Relaxed structures from a DFT study of an adlayer of atomic C on Al-terminated Ni2Al3(10-11)

They can include metastable forms and reference structures, such as a clean host or a free molecule. Learned potentials proposed many of the starting structures, and made any amorphous part.

A slab (Al60CNi30), relaxed in rev-vdW-DF2 with the first 50 atoms held:
91
Lattice="11.7163 0 0 -5.5533 10.3166 0 0 0 22.5" pbc="T T F"
Al 5.361 1.13 6
Al 1.908 3.193 6
Al -1.546 5.256 6
Al 6.716 7.32 6
Al 3.262 9.383 6
Al 2.685 0.572 6.107
Al 8.154 1.882 6.054
Al -0.769 2.635 6.107
Al 4.7 3.946 6.054
Al 7.493 4.698 6.107
Al 1.246 6.009 6.054
Al 4.039 6.762 6.107
Al -2.208 8.072 6.054
Al 0.585 8.825 6.107
Al 6.055 10.136 6.054
Ni 9.837 0.777 7.418
Ni 6.383 2.841 7.418
Ni 2.929 4.904 7.418
Ni -0.524 6.967 7.418
Ni -3.978 9.031 7.418
Ni 7.162 0.221 7.528
Ni 3.708 2.284 7.528
Ni 0.254 4.348 7.528
Ni -3.2 6.411 7.528
Ni 5.063 8.474 7.528
Al 2.598 0.427 8.839
Al -0.856 2.49 8.839
Al 7.407 4.553 8.839
Al 3.953 6.617 8.839
Al 0.499 8.68 8.839
Al 5.391 1.179 8.892
Al 8.184 1.932 8.946
Al 1.937 3.243 8.892
Al 4.73 3.995 8.946
Al -1.517 5.306 8.892
Al 1.276 6.059 8.946
Al 6.746 7.369 8.892
Al -2.178 8.122 8.946
Al 3.292 9.433 8.892
Al 6.085 10.185 8.946
Ni 7.074 0.074 10.257
Ni 3.62 2.138 10.257
Ni 0.166 4.201 10.257
Ni -3.287 6.264 10.257
Ni 4.975 8.328 10.257
Ni 0.945 1.582 10.366
Ni 9.207 3.645 10.366
Ni 5.753 5.708 10.366
Ni 2.299 7.771 10.366
Ni -1.155 9.835 10.366
Al 4.654 3.863 11.64
Al 1.199 5.91 11.639
Al -2.272 7.984 11.639
Al 6.004 10.056 11.64
Al 2.602 0.446 11.705
Al 8.102 1.794 11.659
Al -0.837 2.515 11.71
Al 7.42 4.582 11.71
Al 3.968 6.629 11.705
Al 0.514 8.705 11.713
Al 5.403 1.229 11.778
Al 1.966 3.275 11.772
Al -1.493 5.345 11.766
Al 6.76 7.41 11.772
Al 3.33 9.466 11.778
Ni 9.908 0.882 13.224
Ni 0.862 1.393 13.196
Ni 6.442 2.952 13.224
Ni 9.097 3.461 13.226
Ni 5.626 5.546 13.196
Ni 2.187 7.562 13.154
Ni -1.286 9.637 13.154
Ni 3.004 4.959 13.273
Ni -0.48 7.042 13.287
Ni -3.965 9.122 13.273
Al 4.585 3.637 14.433
Al 1.11 5.727 14.418
Al -2.391 7.819 14.418
Al 5.838 9.887 14.434
Al 2.775 0.619 14.465
Al 5.469 1.052 14.491
Al 8.027 1.669 14.491
Al -0.715 2.674 14.474
Al 1.926 3.151 14.479
Al 7.502 4.764 14.474
Al -1.56 5.233 14.479
Al 4.038 6.864 14.465
Al 6.67 7.317 14.479
Al 0.593 8.838 14.473
Al 3.143 9.441 14.491
C 7.083 0.089 15.181

A slab (Al60CNi30), relaxed in rev-vdW-DF2 with the first 50 atoms held:
91
Lattice="11.7163 0 0 -5.5533 10.3166 0 0 0 22.5" pbc="T T F"
Al 5.361 1.13 6
Al 1.908 3.193 6
Al -1.546 5.256 6
Al 6.716 7.32 6
Al 3.262 9.383 6
Al 2.685 0.572 6.107
Al 8.154 1.882 6.054
Al -0.769 2.635 6.107
Al 4.7 3.946 6.054
Al 7.493 4.698 6.107
Al 1.246 6.009 6.054
Al 4.039 6.762 6.107
Al -2.208 8.072 6.054
Al 0.585 8.825 6.107
Al 6.055 10.136 6.054
Ni 9.837 0.777 7.418
Ni 6.383 2.841 7.418
Ni 2.929 4.904 7.418
Ni -0.524 6.967 7.418
Ni -3.978 9.031 7.418
Ni 7.162 0.221 7.528
Ni 3.708 2.284 7.528
Ni 0.254 4.348 7.528
Ni -3.2 6.411 7.528
Ni 5.063 8.474 7.528
Al 2.598 0.427 8.839
Al -0.856 2.49 8.839
Al 7.407 4.553 8.839
Al 3.953 6.617 8.839
Al 0.499 8.68 8.839
Al 5.391 1.179 8.892
Al 8.184 1.932 8.946
Al 1.937 3.243 8.892
Al 4.73 3.995 8.946
Al -1.517 5.306 8.892
Al 1.276 6.059 8.946
Al 6.746 7.369 8.892
Al -2.178 8.122 8.946
Al 3.292 9.433 8.892
Al 6.085 10.185 8.946
Ni 7.074 0.074 10.257
Ni 3.62 2.138 10.257
Ni 0.166 4.201 10.257
Ni -3.287 6.264 10.257
Ni 4.975 8.328 10.257
Ni 0.945 1.582 10.366
Ni 9.207 3.645 10.366
Ni 5.753 5.708 10.366
Ni 2.299 7.771 10.366
Ni -1.155 9.835 10.366
Al 8.115 1.805 11.638
Al -2.257 8.001 11.638
Al 2.654 0.455 11.728
Al -0.857 2.552 11.728
Al 4.658 3.86 11.66
Al 7.421 4.556 11.704
Al 1.191 5.931 11.659
Al 3.976 6.656 11.745
Al 0.494 8.693 11.704
Al 5.977 10.007 11.675
Al 5.436 1.217 11.782
Al 1.97 3.298 11.755
Al -1.506 5.363 11.783
Al 6.786 7.387 11.757
Al 3.288 9.476 11.758
Ni 0.85 1.423 12.956
Ni 9.878 0.835 13.214
Ni 5.647 5.533 13.217
Ni 2.195 7.595 13.216
Ni -3.947 9.094 13.213
Ni 6.461 2.939 13.276
Ni 9.104 3.432 13.28
Ni 2.968 4.968 13.275
Ni -0.475 7.082 13.276
Ni -1.293 9.644 13.28
Al 7.935 1.467 14.371
Al 7.595 4.89 14.434
Al 6.545 7.448 14.444
Al -2.469 7.684 14.371
Al 0.706 9.007 14.433
Al 3.455 9.293 14.445
Al 5.232 1.178 14.49
Al 1.911 3.196 14.519
Al 4.571 3.707 14.461
Al -1.443 5.166 14.49
Al 1.097 5.781 14.461
Al 2.59 0.549 14.561
Al -0.743 2.542 14.56
Al 4.01 6.712 14.562
Al 6.079 10.177 14.587
C 0.937 1.569 15.123

A slab (Al60C5Ni30), relaxed in rev-vdW-DF2 with the first 50 atoms held:
95
Lattice="11.7163 0 0 -5.5533 10.3166 0 0 0 22.5" pbc="T T F"
Al 5.361 1.13 6
Al 1.908 3.193 6
Al -1.546 5.256 6
Al 6.716 7.32 6
Al 3.262 9.383 6
Al 2.685 0.572 6.107
Al 8.154 1.882 6.054
Al -0.769 2.635 6.107
Al 4.7 3.946 6.054
Al 7.493 4.698 6.107
Al 1.246 6.009 6.054
Al 4.039 6.762 6.107
Al -2.208 8.072 6.054
Al 0.585 8.825 6.107
Al 6.055 10.136 6.054
Ni 9.837 0.777 7.418
Ni 6.383 2.841 7.418
Ni 2.929 4.904 7.418
Ni -0.524 6.967 7.418
Ni -3.978 9.031 7.418
Ni 7.162 0.221 7.528
Ni 3.708 2.284 7.528
Ni 0.254 4.348 7.528
Ni -3.2 6.411 7.528
Ni 5.063 8.474 7.528
Al 2.598 0.427 8.839
Al -0.856 2.49 8.839
Al 7.407 4.553 8.839
Al 3.953 6.617 8.839
Al 0.499 8.68 8.839
Al 5.391 1.179 8.892
Al 8.184 1.932 8.946
Al 1.937 3.243 8.892
Al 4.73 3.995 8.946
Al -1.517 5.306 8.892
Al 1.276 6.059 8.946
Al 6.746 7.369 8.892
Al -2.178 8.122 8.946
Al 3.292 9.433 8.892
Al 6.085 10.185 8.946
Ni 7.074 0.074 10.257
Ni 3.62 2.138 10.257
Ni 0.166 4.201 10.257
Ni -3.287 6.264 10.257
Ni 4.975 8.328 10.257
Ni 0.945 1.582 10.366
Ni 9.207 3.645 10.366
Ni 5.753 5.708 10.366
Ni 2.299 7.771 10.366
Ni -1.155 9.835 10.366
Al 8.087 1.774 11.637
Al 4.633 3.837 11.637
Al 1.179 5.9 11.637
Al -2.275 7.963 11.637
Al 5.987 10.027 11.637
Al 2.616 0.457 11.681
Al -0.838 2.521 11.682
Al 7.425 4.584 11.682
Al 3.971 6.647 11.682
Al 0.517 8.711 11.681
Al 5.399 1.198 11.864
Al 1.945 3.261 11.864
Al -1.509 5.324 11.864
Al 6.754 7.388 11.864
Al 3.299 9.451 11.864
Ni 0.817 1.369 13.123
Ni 9.079 3.432 13.123
Ni 5.626 5.495 13.123
Ni 2.171 7.559 13.123
Ni -1.282 9.622 13.123
Ni 9.914 0.904 13.182
Ni 6.46 2.968 13.182
Ni 3.006 5.031 13.182
Ni -0.448 7.094 13.182
Ni -3.901 9.158 13.182
Al 2.713 0.623 14.427
Al 8.007 1.636 14.424
Al -0.74 2.686 14.427
Al 4.553 3.699 14.424
Al 7.522 4.75 14.428
Al 1.1 5.762 14.425
Al 4.068 6.813 14.428
Al -2.355 7.826 14.425
Al 0.614 8.877 14.428
Al 5.908 9.889 14.424
Al 5.359 1.126 14.638
Al 1.905 3.189 14.638
Al -1.549 5.253 14.638
Al 6.713 7.316 14.638
Al 3.259 9.38 14.638
C 7.087 0.095 15.176
C 3.633 2.158 15.176
C 0.179 4.221 15.176
C -3.275 6.284 15.176
C 4.987 8.349 15.176

A slab (Al60C5Ni30), relaxed in rev-vdW-DF2 with the first 50 atoms held:
95
Lattice="11.7163 0 0 -5.5533 10.3166 0 0 0 22.5" pbc="T T F"
Al 5.361 1.13 6
Al 1.908 3.193 6
Al -1.546 5.256 6
Al 6.716 7.32 6
Al 3.262 9.383 6
Al 2.685 0.572 6.107
Al 8.154 1.882 6.054
Al -0.769 2.635 6.107
Al 4.7 3.946 6.054
Al 7.493 4.698 6.107
Al 1.246 6.009 6.054
Al 4.039 6.762 6.107
Al -2.208 8.072 6.054
Al 0.585 8.825 6.107
Al 6.055 10.136 6.054
Ni 9.837 0.777 7.418
Ni 6.383 2.841 7.418
Ni 2.929 4.904 7.418
Ni -0.524 6.967 7.418
Ni -3.978 9.031 7.418
Ni 7.162 0.221 7.528
Ni 3.708 2.284 7.528
Ni 0.254 4.348 7.528
Ni -3.2 6.411 7.528
Ni 5.063 8.474 7.528
Al 2.598 0.427 8.839
Al -0.856 2.49 8.839
Al 7.407 4.553 8.839
Al 3.953 6.617 8.839
Al 0.499 8.68 8.839
Al 5.391 1.179 8.892
Al 8.184 1.932 8.946
Al 1.937 3.243 8.892
Al 4.73 3.995 8.946
Al -1.517 5.306 8.892
Al 1.276 6.059 8.946
Al 6.746 7.369 8.892
Al -2.178 8.122 8.946
Al 3.292 9.433 8.892
Al 6.085 10.185 8.946
Ni 7.074 0.074 10.257
Ni 3.62 2.138 10.257
Ni 0.166 4.201 10.257
Ni -3.287 6.264 10.257
Ni 4.975 8.328 10.257
Ni 0.945 1.582 10.366
Ni 9.207 3.645 10.366
Ni 5.753 5.708 10.366
Ni 2.299 7.771 10.366
Ni -1.155 9.835 10.366
Al 8.109 1.789 11.629
Al 4.663 3.827 11.645
Al 1.18 5.909 11.647
Al -2.279 7.978 11.646
Al 2.648 0.477 11.71
Al -0.845 2.546 11.682
Al 7.447 4.604 11.699
Al 3.942 6.613 11.694
Al 0.504 8.691 11.692
Al 5.97 10.009 11.656
Al 5.425 1.198 11.839
Al 1.964 3.298 11.801
Al -1.491 5.351 11.792
Al 6.746 7.392 11.844
Al 3.292 9.435 11.835
Ni 0.816 1.405 12.977
Ni 9.903 0.885 13.119
Ni 5.592 5.51 13.125
Ni 2.178 7.547 13.116
Ni 6.531 2.966 13.167
Ni 9.143 3.467 13.204
Ni -0.464 7.07 13.245
Ni -3.918 9.194 13.167
Ni -1.281 9.621 13.159
Ni 2.95 4.974 13.292
Al 4.668 3.678 14.442
Al 4.082 6.878 14.434
Al 0.666 8.857 14.435
Al 8.058 1.64 14.452
Al 7.444 4.794 14.455
Al -1.703 5.368 14.536
Al 1.064 5.743 14.462
Al -2.403 7.922 14.476
Al 5.445 1.065 14.59
Al -0.829 2.576 14.574
Al 6.675 7.408 14.593
Al 3.313 9.412 14.592
Al 5.993 10.071 14.637
Al 2.623 0.573 14.655
Al 2.11 3.081 14.744
C 0.802 1.549 15.015
C 7.149 0.078 15.172
C 3.815 2.074 15.155
C -3.356 6.361 15.17
C 5.007 8.434 15.181

A slab (Al60C6Ni30), relaxed in rev-vdW-DF2 with the first 50 atoms held:
96
Lattice="11.7163 0 0 -5.5533 10.3166 0 0 0 22.5" pbc="T T F"
Al 5.361 1.13 6
Al 1.908 3.193 6
Al -1.546 5.256 6
Al 6.716 7.32 6
Al 3.262 9.383 6
Al 2.685 0.572 6.107
Al 8.154 1.882 6.054
Al -0.769 2.635 6.107
Al 4.7 3.946 6.054
Al 7.493 4.698 6.107
Al 1.246 6.009 6.054
Al 4.039 6.762 6.107
Al -2.208 8.072 6.054
Al 0.585 8.825 6.107
Al 6.055 10.136 6.054
Ni 9.837 0.777 7.418
Ni 6.383 2.841 7.418
Ni 2.929 4.904 7.418
Ni -0.524 6.967 7.418
Ni -3.978 9.031 7.418
Ni 7.162 0.221 7.528
Ni 3.708 2.284 7.528
Ni 0.254 4.348 7.528
Ni -3.2 6.411 7.528
Ni 5.063 8.474 7.528
Al 2.598 0.427 8.839
Al -0.856 2.49 8.839
Al 7.407 4.553 8.839
Al 3.953 6.617 8.839
Al 0.499 8.68 8.839
Al 5.391 1.179 8.892
Al 8.184 1.932 8.946
Al 1.937 3.243 8.892
Al 4.73 3.995 8.946
Al -1.517 5.306 8.892
Al 1.276 6.059 8.946
Al 6.746 7.369 8.892
Al -2.178 8.122 8.946
Al 3.292 9.433 8.892
Al 6.085 10.185 8.946
Ni 7.074 0.074 10.257
Ni 3.62 2.138 10.257
Ni 0.166 4.201 10.257
Ni -3.287 6.264 10.257
Ni 4.975 8.328 10.257
Ni 0.945 1.582 10.366
Ni 9.207 3.645 10.366
Ni 5.753 5.708 10.366
Ni 2.299 7.771 10.366
Ni -1.155 9.835 10.366
Al 8.074 1.786 11.634
Al 4.657 3.834 11.626
Al 1.168 5.918 11.626
Al -2.254 7.956 11.634
Al 5.971 9.995 11.643
Al 2.627 0.447 11.675
Al -0.852 2.525 11.675
Al 7.438 4.583 11.694
Al 3.977 6.657 11.685
Al 0.51 8.722 11.694
Al 1.969 3.297 11.833
Al 5.394 1.194 11.877
Al -1.505 5.316 11.877
Al 6.749 7.377 11.856
Al 3.297 9.439 11.856
Ni 0.812 1.359 12.97
Ni 5.629 5.491 13.127
Ni 2.167 7.559 13.127
Ni 9.907 0.892 13.158
Ni 6.464 2.965 13.189
Ni 9.117 3.402 13.175
Ni 3.012 5.041 13.152
Ni -0.453 7.097 13.189
Ni -3.91 9.146 13.158
Ni -1.326 9.64 13.175
Al 4.501 3.685 14.387
Al 7.519 4.745 14.439
Al 1.111 5.71 14.387
Al 4.071 6.815 14.429
Al 0.614 8.87 14.439
Al 8.021 1.63 14.45
Al -2.367 7.835 14.45
Al 2.666 0.609 14.581
Al -0.727 2.637 14.58
Al 6.706 7.322 14.627
Al 3.269 9.376 14.627
Al 5.934 9.934 14.637
Al 5.369 1.127 14.674
Al -1.553 5.262 14.674
C 0.775 1.298 14.931
Al 1.826 3.056 15.143
C 7.094 0.086 15.183
C -3.286 6.287 15.183
C 4.983 8.341 15.21
C 3.675 2.159 15.254
C 0.159 4.259 15.254

A slab (Al60C6Ni30), relaxed in rev-vdW-DF2 with the first 50 atoms held:
96
Lattice="11.7163 0 0 -5.5533 10.3166 0 0 0 22.5" pbc="T T F"
Al 5.361 1.13 6
Al 1.908 3.193 6
Al -1.546 5.256 6
Al 6.716 7.32 6
Al 3.262 9.383 6
Al 2.685 0.572 6.107
Al 8.154 1.882 6.054
Al -0.769 2.635 6.107
Al 4.7 3.946 6.054
Al 7.493 4.698 6.107
Al 1.246 6.009 6.054
Al 4.039 6.762 6.107
Al -2.208 8.072 6.054
Al 0.585 8.825 6.107
Al 6.055 10.136 6.054
Ni 9.837 0.777 7.418
Ni 6.383 2.841 7.418
Ni 2.929 4.904 7.418
Ni -0.524 6.967 7.418
Ni -3.978 9.031 7.418
Ni 7.162 0.221 7.528
Ni 3.708 2.284 7.528
Ni 0.254 4.348 7.528
Ni -3.2 6.411 7.528
Ni 5.063 8.474 7.528
Al 2.598 0.427 8.839
Al -0.856 2.49 8.839
Al 7.407 4.553 8.839
Al 3.953 6.617 8.839
Al 0.499 8.68 8.839
Al 5.391 1.179 8.892
Al 8.184 1.932 8.946
Al 1.937 3.243 8.892
Al 4.73 3.995 8.946
Al -1.517 5.306 8.892
Al 1.276 6.059 8.946
Al 6.746 7.369 8.892
Al -2.178 8.122 8.946
Al 3.292 9.433 8.892
Al 6.085 10.185 8.946
Ni 7.074 0.074 10.257
Ni 3.62 2.138 10.257
Ni 0.166 4.201 10.257
Ni -3.287 6.264 10.257
Ni 4.975 8.328 10.257
Ni 0.945 1.582 10.366
Ni 9.207 3.645 10.366
Ni 5.753 5.708 10.366
Ni 2.299 7.771 10.366
Ni -1.155 9.835 10.366
Al 8.081 1.759 11.636
Al 4.609 3.854 11.648
Al 1.161 5.908 11.644
Al -2.256 7.949 11.644
Al 6.018 10.012 11.648
Al 2.61 0.456 11.682
Al -0.838 2.504 11.666
Al 7.411 4.576 11.666
Al 3.973 6.641 11.682
Al 0.539 8.748 11.71
Al 5.406 1.214 11.847
Al 3.315 9.463 11.847
Al 1.94 3.269 11.871
Al -1.521 5.299 11.872
Al 6.767 7.384 11.871
Ni 0.823 1.374 13.131
Ni 9.067 3.411 13.077
Ni 5.628 5.503 13.131
Ni -0.451 7.09 13.07
Ni 2.184 7.583 13.1
Ni -1.266 9.644 13.1
Ni 9.925 0.909 13.183
Ni 6.458 2.98 13.183
Ni 2.953 5.076 13.235
Ni -3.838 9.133 13.235
Al 2.732 0.623 14.448
Al 8.02 1.658 14.435
Al -0.757 2.753 14.396
Al 4.552 3.72 14.431
Al 7.591 4.765 14.396
Al 4.062 6.827 14.448
Al 5.926 9.898 14.431
Al 5.378 1.131 14.631
Al 1.105 5.86 14.641
Al -2.272 7.877 14.641
Al 0.602 8.853 14.625
Al 3.255 9.398 14.631
Al 1.907 3.194 14.652
Al 6.717 7.319 14.652
C -0.384 7.202 15.057
C 7.108 0.13 15.203
C 3.648 2.167 15.174
C 0.198 4.207 15.244
Al -1.434 5.444 15.164
C -3.298 6.295 15.244
C 4.987 8.366 15.175

A slab (Al60C6Ni30), relaxed in rev-vdW-DF2 with the first 50 atoms held:
96
Lattice="11.7163 0 0 -5.5533 10.3166 0 0 0 22.5" pbc="T T F"
Al 5.361 1.13 6
Al 1.908 3.193 6
Al -1.546 5.256 6
Al 6.716 7.32 6
Al 3.262 9.383 6
Al 2.685 0.572 6.107
Al 8.154 1.882 6.054
Al -0.769 2.635 6.107
Al 4.7 3.946 6.054
Al 7.493 4.698 6.107
Al 1.246 6.009 6.054
Al 4.039 6.762 6.107
Al -2.208 8.072 6.054
Al 0.585 8.825 6.107
Al 6.055 10.136 6.054
Ni 9.837 0.777 7.418
Ni 6.383 2.841 7.418
Ni 2.929 4.904 7.418
Ni -0.524 6.967 7.418
Ni -3.978 9.031 7.418
Ni 7.162 0.221 7.528
Ni 3.708 2.284 7.528
Ni 0.254 4.348 7.528
Ni -3.2 6.411 7.528
Ni 5.063 8.474 7.528
Al 2.598 0.427 8.839
Al -0.856 2.49 8.839
Al 7.407 4.553 8.839
Al 3.953 6.617 8.839
Al 0.499 8.68 8.839
Al 5.391 1.179 8.892
Al 8.184 1.932 8.946
Al 1.937 3.243 8.892
Al 4.73 3.995 8.946
Al -1.517 5.306 8.892
Al 1.276 6.059 8.946
Al 6.746 7.369 8.892
Al -2.178 8.122 8.946
Al 3.292 9.433 8.892
Al 6.085 10.185 8.946
Ni 7.074 0.074 10.257
Ni 3.62 2.138 10.257
Ni 0.166 4.201 10.257
Ni -3.287 6.264 10.257
Ni 4.975 8.328 10.257
Ni 0.945 1.582 10.366
Ni 9.207 3.645 10.366
Ni 5.753 5.708 10.366
Ni 2.299 7.771 10.366
Ni -1.155 9.835 10.366
Al 8.084 1.76 11.645
Al -0.842 2.513 11.644
Al 4.659 3.839 11.648
Al 1.188 5.911 11.649
Al -2.281 7.985 11.648
Al 5.98 10.015 11.645
Al 2.648 0.491 11.717
Al 7.44 4.628 11.717
Al 3.955 6.615 11.706
Al 0.496 8.681 11.706
Al 5.416 1.198 11.828
Al 1.973 3.301 11.795
Al -1.483 5.365 11.795
Al 6.75 7.4 11.828
Al 3.287 9.425 11.828
Ni 0.805 1.435 12.994
Ni 9.144 3.452 12.994
Ni 9.898 0.879 13.097
Ni 6.515 2.971 13.149
Ni 2.167 7.551 13.123
Ni -3.926 9.208 13.149
Ni 5.623 5.499 13.166
Ni -1.277 9.621 13.166
Ni 2.971 4.979 13.294
Ni -0.478 7.04 13.294
Al 4.697 3.69 14.481
Al 1.084 5.736 14.472
Al 4.056 6.889 14.451
Al -2.431 7.948 14.481
Al 0.689 8.9 14.452
Al 5.479 1.098 14.573
Al 8.117 1.79 14.623
Al 6.632 7.408 14.573
Al 3.322 9.483 14.594
Al 5.991 10.059 14.623
Al 2.623 0.571 14.665
Al -0.909 2.401 14.735
Al 2.111 3.079 14.722
Al 7.522 4.644 14.664
Al -1.743 5.382 14.723
C 0.819 1.547 15.038
C 9.236 3.518 15.037
C 3.823 2.074 15.13
C -3.439 6.413 15.131
C 7.173 0.14 15.176
C 4.985 8.446 15.176

A slab (Al60C6Ni30), relaxed in rev-vdW-DF2 with the first 50 atoms held:
96
Lattice="11.7163 0 0 -5.5533 10.3166 0 0 0 22.5" pbc="T T F"
Al 5.361 1.13 6
Al 1.908 3.193 6
Al -1.546 5.256 6
Al 6.716 7.32 6
Al 3.262 9.383 6
Al 2.685 0.572 6.107
Al 8.154 1.882 6.054
Al -0.769 2.635 6.107
Al 4.7 3.946 6.054
Al 7.493 4.698 6.107
Al 1.246 6.009 6.054
Al 4.039 6.762 6.107
Al -2.208 8.072 6.054
Al 0.585 8.825 6.107
Al 6.055 10.136 6.054
Ni 9.837 0.777 7.418
Ni 6.383 2.841 7.418
Ni 2.929 4.904 7.418
Ni -0.524 6.967 7.418
Ni -3.978 9.031 7.418
Ni 7.162 0.221 7.528
Ni 3.708 2.284 7.528
Ni 0.254 4.348 7.528
Ni -3.2 6.411 7.528
Ni 5.063 8.474 7.528
Al 2.598 0.427 8.839
Al -0.856 2.49 8.839
Al 7.407 4.553 8.839
Al 3.953 6.617 8.839
Al 0.499 8.68 8.839
Al 5.391 1.179 8.892
Al 8.184 1.932 8.946
Al 1.937 3.243 8.892
Al 4.73 3.995 8.946
Al -1.517 5.306 8.892
Al 1.276 6.059 8.946
Al 6.746 7.369 8.892
Al -2.178 8.122 8.946
Al 3.292 9.433 8.892
Al 6.085 10.185 8.946
Ni 7.074 0.074 10.257
Ni 3.62 2.138 10.257
Ni 0.166 4.201 10.257
Ni -3.287 6.264 10.257
Ni 4.975 8.328 10.257
Ni 0.945 1.582 10.366
Ni 9.207 3.645 10.366
Ni 5.753 5.708 10.366
Ni 2.299 7.771 10.366
Ni -1.155 9.835 10.366
Al 1.174 5.91 11.644
Al -2.275 7.968 11.649
Al 6.015 10.039 11.645
Al 2.617 0.478 11.701
Al 8.082 1.755 11.679
Al -0.818 2.512 11.677
Al 4.635 3.851 11.652
Al 7.417 4.603 11.693
Al 3.964 6.618 11.683
Al 0.527 8.736 11.729
Al 5.411 1.215 11.825
Al 1.965 3.286 11.791
Al -1.494 5.348 11.784
Al 3.321 9.463 11.8
Al 6.751 7.397 11.86
Ni 9.13 3.463 13.002
Ni 9.889 0.905 13.13
Ni -0.456 7.046 13.083
Ni 2.177 7.598 13.072
Ni -1.261 9.602 13.124
Ni 0.821 1.428 13.209
Ni 6.505 2.975 13.183
Ni 5.62 5.503 13.166
Ni -3.892 9.177 13.214
Ni 2.952 5.032 13.274
Al 4.013 6.867 14.434
Al 2.792 0.556 14.481
Al -0.789 2.61 14.547
Al 2.065 3.12 14.534
Al 4.663 3.698 14.476
Al 7.607 4.744 14.53
Al 5.864 9.959 14.451
Al 5.461 1.091 14.573
Al 1.158 5.902 14.579
Al -2.276 7.832 14.552
Al 3.199 9.445 14.568
Al 8.127 1.817 14.701
Al 6.591 7.401 14.659
Al 0.562 8.751 14.676
C 9.304 3.615 15.059
C 7.118 0.125 15.195
C 3.735 2.12 15.151
C -0.454 6.91 15.158
C 4.898 8.429 15.165
C 8.182 6.486 15.321
Al -1.854 5.508 15.558

A slab (Al60C7Ni30), relaxed in rev-vdW-DF2 with the first 50 atoms held:
97
Lattice="11.7163 0 0 -5.5533 10.3166 0 0 0 22.5" pbc="T T F"
Al 5.361 1.13 6
Al 1.908 3.193 6
Al -1.546 5.256 6
Al 6.716 7.32 6
Al 3.262 9.383 6
Al 2.685 0.572 6.107
Al 8.154 1.882 6.054
Al -0.769 2.635 6.107
Al 4.7 3.946 6.054
Al 7.493 4.698 6.107
Al 1.246 6.009 6.054
Al 4.039 6.762 6.107
Al -2.208 8.072 6.054
Al 0.585 8.825 6.107
Al 6.055 10.136 6.054
Ni 9.837 0.777 7.418
Ni 6.383 2.841 7.418
Ni 2.929 4.904 7.418
Ni -0.524 6.967 7.418
Ni -3.978 9.031 7.418
Ni 7.162 0.221 7.528
Ni 3.708 2.284 7.528
Ni 0.254 4.348 7.528
Ni -3.2 6.411 7.528
Ni 5.063 8.474 7.528
Al 2.598 0.427 8.839
Al -0.856 2.49 8.839
Al 7.407 4.553 8.839
Al 3.953 6.617 8.839
Al 0.499 8.68 8.839
Al 5.391 1.179 8.892
Al 8.184 1.932 8.946
Al 1.937 3.243 8.892
Al 4.73 3.995 8.946
Al -1.517 5.306 8.892
Al 1.276 6.059 8.946
Al 6.746 7.369 8.892
Al -2.178 8.122 8.946
Al 3.292 9.433 8.892
Al 6.085 10.185 8.946
Ni 7.074 0.074 10.257
Ni 3.62 2.138 10.257
Ni 0.166 4.201 10.257
Ni -3.287 6.264 10.257
Ni 4.975 8.328 10.257
Ni 0.945 1.582 10.366
Ni 9.207 3.645 10.366
Ni 5.753 5.708 10.366
Ni 2.299 7.771 10.366
Ni -1.155 9.835 10.366
Al 8.095 1.746 11.642
Al 4.608 3.829 11.642
Al 1.188 5.907 11.623
Al -2.268 7.971 11.639
Al 5.993 10.036 11.623
Al 2.607 0.464 11.694
Al -0.837 2.533 11.702
Al 7.425 4.584 11.654
Al 3.982 6.654 11.702
Al 0.527 8.706 11.694
Al -1.49 5.356 11.821
Al 6.777 7.416 11.821
Al 5.396 1.188 11.857
Al 1.942 3.249 11.852
Al 3.295 9.44 11.853
Ni 9.035 3.466 13.011
Ni 5.677 5.472 13.011
Ni -1.28 9.624 13.122
Ni 9.909 0.888 13.155
Ni 0.769 1.382 13.171
Ni 6.456 2.963 13.152
Ni 2.993 5.019 13.155
Ni -0.445 7.076 13.176
Ni 2.207 7.522 13.171
Ni -3.92 9.152 13.176
Al 2.71 0.615 14.442
Al 1.102 5.746 14.437
Al 0.612 8.867 14.442
Al 5.892 9.883 14.437
Al -2.318 7.887 14.453
Al 5.365 1.136 14.621
Al 8.054 1.656 14.616
Al -0.878 2.639 14.64
Al 1.907 3.176 14.619
Al 4.548 3.75 14.617
Al 4.095 6.668 14.64
Al 3.248 9.374 14.619
Al -1.595 5.191 14.864
Al 6.682 7.246 14.864
C 8.948 3.401 14.969
C 5.661 5.365 14.969
Al 7.529 4.757 15.071
C 7.072 0.085 15.197
C 3.63 2.14 15.197
C 0.197 4.191 15.157
C 4.952 8.35 15.157
C -3.191 6.426 15.314
